DFT results

Formula & Space group & Case & Method & Remark & Result \\
\hline
Tl2GeCl6 & Fm-3m & start: HSE06 & G0W0@HSE06 & - & minimum direct G0W0 band gap (HSE06 starting point) 4.47 eV; difference between the lowest direct and fundamental band gaps (E$_{dir}$ − E$_{g}$) from G₀W₀ on top of HSE06 0.22 eV \\
NdAsSe & No. 38 & start: HSE06 & G0W0@HSE06 & 4f levels left out & minimum direct G0W0 band gap (HSE06 starting point) 0.64 eV \\